Compound, Symmetry, Case, Method, E_form [eV]
MnCr2O4, Fd-3m, "neutral Mn vacancy, Mn-rich", r²SCAN+U, 5.38
Cu4HfTe4, I-42m, "neutral Cu vacancy, Cu-rich", r²SCAN+rVV10, 0.25
V2Si4O11, P-1, "neutral O vacancy, O-rich", r²SCAN+U, 4.91
La3PtSn, Pnma, "v_Sn^{0} center, Sn-rich", r²SCAN+rVV10, 3.13
nickel orthotitanate (Ni2TiO4), Fd-3m, "v_Ni^{0} center, Ni-rich", r²SCAN+U, 4.55
CdCu2S3SiTe, Cm, "v_Cu^{0} center, Cu-rich", DFT-r2SCAN, 0.29
BaRu2Sb2, I4/mmm, "v_Ru^{0} center, Ru-rich", r²SCAN+rVV10, 0.15
Ir2S7, P2_1/m, "v_S^{0} center, S-rich", r²SCAN+rVV10, 0.89
C6Hf5Zr, C2/m, "v_C^{0} center, C-rich", DFT-r2SCAN, 1.31
Al3NdNi2, P6/mmm, "v_Ni^{0} center, Ni-rich", DFT-r2SCAN, 1.43
WRu3, P63/mmc, "neutral W vacancy, W-rich", DFT-r2SCAN, 3.17
O3RaRu, Pm-3m, "v_O^{0} center, O-rich", DFT-r2SCAN, 3.35